{"formula": "amorphous indium tin zinc silicon oxide (Sn/(In+Sn+Zn+Si) = 0.18, Zn/(In+Sn+Zn+Si) = 0.13, Si/(In+Sn+Zn+Si) = 0.05)", "xc": "r2SCAN+rVV10", "remark": "a learned potential made the glass; this method failed its lab check; its conductivities tend to be low", "AF thermal conductivity at 600 K [W m⁻¹ K⁻¹]": 0.867}
{"formula": "amorphous Ti37Zr37Hf26 oxide", "xc": "r2SCAN+rVV10", "remark": "a learned potential made the glass", "ρ [g/cc]": 6.041, "Young's modulus (Y) [GPa]": 140.117, "average cation CN": 6.187, "bond length averaged over all bonds [angstrom]": 2.060, "E_form [eV atom⁻¹]": -3.553}
{"formula": "amorphous gallium zirconium indium zinc oxide (Zr/(Ga+Zr+In+Zn) = 0.25, In/(Ga+Zr+In+Zn) = 0.23, Zn/(Ga+Zr+In+Zn) = 0.17)", "xc": "r2SCAN with HSE06's shift", "remark": "a learned potential made the glass", "n at 633 nm": 2.026}
{"formula": "amorphous Sn44In29Zn17W10 oxide", "xc": "r2SCAN+rVV10", "remark": "a learned potential made the glass", "harmonic specific heat at 100 K [J g⁻¹ K⁻¹]": 0.165, "harmonic specific heat at 150 K [J g⁻¹ K⁻¹]": 0.239, "harmonic specific heat at 200 K [J g⁻¹ K⁻¹]": 0.296, "harmonic specific heat at 250 K [J g⁻¹ K⁻¹]": 0.339, "harmonic specific heat at room temperature [J g⁻¹ K⁻¹]": 0.370, "harmonic specific heat at 400 K [J g⁻¹ K⁻¹]": 0.410}